1. HCOOH* → CHOH* + O* on Ru(0001) precovered with 9.8 CO/nm², surface cell area 1.02 nm²: r2SCAN+rVV10//rev-vdW-DF2 (remark: the same calculation in rev-vdW-DF2 missed its lab check on clean surfaces' barriers) activation energy from the adsorbed reactant 1.50 eV, transition-state energy relative to the separately adsorbed products 1.53 eV, TS energy shift, covered minus clean surface, gas-referenced 0.56 eV